According to DFT-r2SCAN, Rb6Au4BrCl (I4/mmm) has a lattice constant a of 5.744 Å, a lattice constant c of 24.70 Å, a density of 5.769 g/cm³, a mean distance to the nearest neighbour of 3.510 Å and a mean distance from Rb to its 8 nearest neighbours of 3.534 Å.